Calculated properties

1. InTaO4 (P21212): SCAN+rVV10 (remark: doubtful: it includes the strain energy of another functional's geometry) relative energy E_rel (reference: P2/c ordering) 78.35 meV/atom
2. In4HgTe3 (Fmmm): PET-OMat-S (machine-learned potential) relative energy E_rel (reference: P2/c ordering) 32.68 meV/atom
3. InNbO4 (P21212): PBEsol relative energy E_rel (reference: P2/c ordering) 82.07 meV/atom